DFT results

When ZnS (P63mc) is measured, a = 3.814, c = 12.46 Å (4H). When ZnS (wurtzite 2H, P63mc) is measured, the density is 4.09 g/cm³ (X-ray density).
Q: What does PBEsol give for 4H-ZnS (space group #186)?
A: The lattice parameter a is 3.786 Å, the lattice constant c is 12.40 Å, the D_calc is 4.205 g/cm^3, the average distance from each atom to its closest neighbor is 2.320 Å and the average distance from Zn to its 4 nearest neighbors is 2.321 Å.

Q: What does LDA give for the (101) facet of PtMg₂ (space group #140) (10.5 Å film) (remark: doubtful)?
A: The average DOS within approximately ±0.2 eV of the Fermi level is 0.414 states/eV per atom.

Task: estimate the r2SCAN+rVV10 result for a Br atom occupying a S lattice site (5-fold site) in SnMn₂S₄ (space group #65) (1 in 16).
Answer: theoretical widest band gap in the vicinity of the Fermi level 0.538 eV and theoretical E_LUMO − E_HOMO 0.000 eV

Q: What does r2SCANh give for a neutral native Ca interstitial in VInCaF₆ (space group #149) (27-atom cell) (remark: doubtful)?
A: The theoretical widest band gap in the vicinity of the Fermi level is 1.913 eV.

Q: What does r2SCAN+rVV10 give for the (010) surface of FeBi2F8 (space group C2/m) (3.7 Å film) (remark: doubtful: it includes the strain energy of another functional's geometry)?
A: The surface energy γ is 0.47 J m⁻².

Task: estimate the MACE-MPA-0 (machine-learned potential) result for the (100) facet of GaAg₃Sr (space group #107) (4.7 Å film).
Answer: surface energy γ 0.62 J m⁻²

Q: What does r2SCAN give for the (10-11) surface of Co7Ni2 (space group P-31m) (9.4 Å film)?
A: The magnetic moment is 1.63 μ_B/atom.

Q: What does WC give for a neutral native Ba interstitial in AlBaGe (space group #194) (48-atom cell)?
A: The average DOS within approximately ±0.4 eV of the Fermi level is 0.424 states/eV per atom.

Q: What does HSE03 give for the (112̄0) facet of Cu₂Hf (space group #191) (8.4 Å film)?
A: The E_vac − EF is 4.12 eV.

Q: What does SevenNet-l3i5 (machine-learned potential) give for the (110) facet of AlGaInP₃ (space group #36) (3.9 Å film)?
A: The surface energy γ is 0.55 J m⁻².

Task: estimate the mBEEF result for the (110) surface of Nb2CrRu (space group P4/mmm) (6.6 Å film).
Answer: E_vac − EF 4.43 eV

Task: estimate the SOGGA result for In substituting for Ga (site 3 of 3) in GaAlP2 (space group C2) (1 in 9) (remark: doubtful: it includes the strain energy of another functional's geometry).
Answer: substitutional energy 0.53 eV

Task: estimate the r2SCAN result for a Pd atom occupying a Cu lattice site (site 4 of 6) in In₄Cu₁₅ (space group #123) (6.67% Pd).
Answer: average DOS within approximately ±0.4 eV of the Fermi level 0.287 states/eV per atom

Task: estimate the LAK result for Rb2Al2Se3S (space group P1).
Answer: average volume per atom 31.2 Å^3/atom

Q: What does r2SCAN+D3(BJ) give for a 2D slab of Bi₄Sb₂Se₄Te₅ (space group #8) (2 layers)?
A: The theoretical VBM–CBM gap is 0.69 eV.

Task: estimate the PBEsol result for an In atom occupying a Zn lattice site (4-fold site) in Ga₄Zn₃AgY₂ (space group #115) (1 in 12).
Answer: average DOS within approximately ±0.4 eV of the Fermi level 0.329 states/eV per atom